{"formula": "scheelite-type calcium selenate", "case": "oxygen-site carbon, in equilibrium with the phases into which the crystal would decompose", "xc": "r2SCAN with HSE06 band edges", "formation energy with Fermi level at valence band top (charge +1) [eV]": 2.35, "formation energy with Fermi level at valence band top (charge 0) [eV]": 6.63}